Simulation summary

Within the learned potential PET-OMATPES, at its own relaxed structure and not DFT's, Rb2Mn2Te2O9 (R3m) is found to have a V (MLIP-relaxed) of 15.21 A^3/atom, a ΔE$_f$ (MLIP-only relaxation) of -1.633 eV/atom and a MLIP E$_{hull}$ (MLIP-relaxed structure) of 61 meV atom⁻¹.
Within r2SCANh, lonsdaleite (C) (P63/mmc) is found to have a calculated VBM–CBM gap of 4.2 eV. Experimentally, C (diamond II, Fd-3m) has a band gap of 5.47 eV.
Ca$_2$NiPt (Fm-3m) was studied in r2SCAN, where its formation enthalpy equals -0.4 eV/atom.
Within r2SCAN, LaPt5 (P6/mmm) is found to have a formation enthalpy of -0.8 eV/atom.
Within r2SCANh, LiAlS2 (R-3m) is found to have a calculated VBM–CBM gap of 3.7 eV.
Rb5Pb6O9 (C2/m) was studied in r2SCAN, where its net magnetization equals 0.0 μ_B/atom.
Within HSE06, TlInP$_2$S$_6$ (P-31c) is found to have a calculated E$_g$^dir of 1.76 eV.
MnNbF$_6$ (P-1) was studied in r2SCAN, where its density ρ equals 3.69 g cm⁻³, its ΔE vs. competing phases equals -8 meV atom⁻¹ and its cohesive energy per atom equals 4.99 eV/atom.